First-principles data

GGA-PBEsol gives interstitial He at the 1/2⟨111⟩ screw dislocation in Nb [Im-3m] (Burgers vector 1/2⟨111⟩, line along ⟨111⟩, one defect per 8.5 Å of line) a shortest interatomic distance to He at the core of 1.98 Å, a Löwdin charge on He at the dislocation core of 0.24 e, a distance of the lowest-energy site from the dislocation core centre of 7.2 Å and an excess Voronoi volume of its most stable site in the clean dislocation core of 1.0 %.

PBEsol + harmonic transition-state theory on rescaled r2SCAN geometries and vibrations gives an added chlorine atom in amorphous Ta₅₀N₃₂O₁₈ (mean over cells, no tunneling) (remark: not checked against measurements; a cell of the glass isn't fully settled; the settled glass's own saddles weren't calculated, which makes the barrier unsure; a most stable site has a host atom moved to another place, and a lower one may have been missed; an unconverged hop may be higher; leaves out a cell with no converged saddle; for H in metallic glasses such barriers are mostly above the measured ones; a learned potential made the glass; may be off by several orders of magnitude) a log10 diffusivity (m²/s, 25 °C) of -86.9, a log10 diffusivity (m²/s, 100 °C) of -70.9 and a log10 diffusivity (m²/s, 400 °C) of -42.4.

r2SCAN meta-GGA predicts that a Zn atom (neighbours O at 1.79, 1.82 and 2.11 Å; nearest metal Zn at 3.02 Å; 2.32 Å from the defect) at an O vacancy (charge +2; the missing O was bonded to 5 Zn; nearest metals Zn at 2.3 Å, Zn at 2.3 Å, Zn at 2.4 Å, Zn at 2.6 Å and Zn at 2.7 Å) in non-crystalline Ga-Zn oxide of metal composition Ga:Zn = 1:5 (remark: such values missed their lab check; a learned potential made the glass; includes a lasting rearrangement of the glass) has a C_Q(⁶⁷Zn) of -53.6 MHz and an electric-field-gradient (EFG) asymmetry η of 0.81.

r2SCAN on HSE06 geometries gives the Be–Mg complex (Be_{Al}–Mg_{Al}) in AlN (charge 0, spin 1, about C1 symmetry, nucleus: Al with 4 N at 1.87 to 1.90 Å, 1.88 Å from the atom with the most spin) (remark: the isotropic part lacks core polarization) a ²⁷Al Fermi contact coupling A_iso of -13.9 MHz and a b(²⁷Al) = (A∥ − A_iso)/2 of 0.42 MHz.

RPBE//r2SCAN+rVV10 predicts that the reaction OH* + AcOH → OAc* + H2O (surface group's replacement) on hydroxylated wz-ZnO(0001) with 5.6 bridging OH per nm² (1.08 nm² cell) (remark: not checked against measurements; the polar slab has an unscreened field; the product isn't quite the equation's) has a reaction energy with both reactants and products at infinite separation of -0.59 eV, a reaction energy from separated reactants to adsorbed products, before desorption of -1.25 eV and an energy required to desorb the gaseous product of 0.65 eV.

rev-vdW-DF2 on r2SCAN+rVV10 geometries gives the reaction Si-CH3 + HBr → Si-Br + CH4 of one molecule with one Si-CH3 bond in organosilica glass (SiCOH) with equimolar CH3 and Si (model composition Si₂₂C₂₂O₃₃H₆₆) (at one 1.84 Å bond picked as typical, with the attacked Si bonded to 3 O and 1 C, and the leaving C to 3 H and 1 Si at angles of 109°, 112° and 112° to the bond) (remark: barely checked against measurements; the glass is a bond-switching model; probably about 0.2 eV too low, to judge by coupled cluster on molecules) a reaction barrier measured from the free molecule and the empty glass of 1.50 eV and an energy barrier relative to the most stable pre-reaction complex at the bond of 2.00 eV.

r2SCAN ΔSCF on r2SCAN+rVV10 geometries predicts that an F atom (in C4F5; bonded to C; F-C 1.38 Å; one of 2 alike) of reacted hexafluorobutadiene (split into C4F5 (on Hf and O) and F (on Hf)) on bare monoclinic HfO2(-111) (coverage 0.76 per nm²) (remark: not checked against measurements; other products may be lower) has a F 1s CLS relative to the F atom bonded to C in gas-phase C₄F₆, d(F–C) 1.31 Å of -2.73 eV, an initial-state part of the F 1s shift (relative to F bonded to C in gaseous C4F6, F-C 1.31 Å) of -1.37 eV and a final-state (screening) part of the F 1s shift (relative to F bonded to C in gaseous C4F6, F-C 1.31 Å) of -1.36 eV.

ωB97X-D3(BJ) gives the transition state of the gas-phase protolysis WBr5 + (CH3)3CNH2 → W((CH3)3CNH)Br4 + HBr (doublet path) an interatomic distance R(H-Br) of the incipient bond of 1.51 Å and a Mayer bond order (MBO) of the H–Br bond being formed of 0.75.

HSE06-D3(BJ)//r2SCAN+rVV10 gives the ligand transfer F* + Hacac → acac* + HF, which hands acac to a top Li atom (originally bonded to 5 F) on (100) LiF (1.18 nm² cell) (remark: not checked against measurements; includes a rearrangement after desorption; other bonds change too; the ligand ends on another atom) an E_des(product) of -0.23 eV.

rev-vdW-DF2 gives NH₂ on CH₃-precovered Ru(0001) (6.9 CH₃/nm²) (1.02 nm² cell) a nearest surface Ru distance from adsorbate N of 2.07 Å and a N–H bond length in the adsorbate of 1.02 Å.

r2SCAN+rVV10 gives a gain peak (mostly the C-O stretch of CO bonded to Mo; the lower in wavenumber of 2 such) in the infrared difference spectrum (after less before, reacting groups only, field normal to the surface, 20 cm-1 line width) of the step Mo(CO)6 → Mo(CO)5* + CO* on adsorbate-free Al(111) (1.1 nm² cell) (remark: such values missed their lab check in r2SCAN+rVV10; the product may have lower forms) a harmonic vibrational wavenumber ν̃ of 2035 cm^-1.

HSE06 on r2SCAN+rVV10 geometries predicts that CuAlP₂Se₆ (monolayer, CuInP₂S₆-type) (uniform polarization reversal at fixed lattice) (remark: not checked against measurements; rough at this method's coarser settings; not at this method's own saddle) has a ΔEsw of 50.44 meV per 10-atom cell.